Computed values

CH$_3$* + CH$_2$* formation from C$_2$H$_5$* on the (210) plane of TiSi with a terminating Si layer (unit cell edges b < c < a) was studied in harmonic transition-state theory on r2SCAN+rVV10//rev-vdW-DF2 (remark: the same calculation in rev-vdW-DF2 missed its lab check on barriers), where its log10 of the forward rate constant in s⁻¹ (200 °C) equals -2.0, its log10 of the forward rate constant in s⁻¹ (300 °C) equals 0.6, its log10 of the forward rate constant in s⁻¹ (400 °C) equals 2.5 and its log10 of the backward rate constant in s⁻¹ (300 °C, per site at unit coverages) equals -0.2.
Within r2SCAN+rVV10, Ti(NMe2)4 adsorbed on hydroxylated anatase TiO2(001), with 4.7 terminal OH per nm² (intact molecule, surface coverage 0.78 nm^-2) (remark: the real surface's reconstruction is left out; at best metastable, as a reacted form is lower in r2SCAN+rVV10) is found to have a shortest bond from adsorbate N to surface Ti of 2.12 Å, a shortest bond from adsorbate Ti to surface O of 2.01 Å, a largest change in Ti-N bond length on adsorption of 0.245 Å, a largest change in C-N bond length on adsorption of 0.032 Å and a largest change in C-H bond length on adsorption of -0.018 Å.